Compound	System	Functional	Remark	1σ spread of the In 3d core-level binding-energy shift over 35 sites where that atom is In [eV]
amorphous InGaZnO4 of low density (5.24 g/cm³)	metal with a share of the trapped electrons at interstitial H (charge -1; with two electrons trapped on metals)	LAK ΔSCF on r²SCAN geometries	not checked against measurements; a learned potential made the glass; some sites may ionize in a larger cell; some sites aren't minima in HSE06; most sites include a lasting rearrangement of the glass; most sites are probably less stable than at charge +1	0.38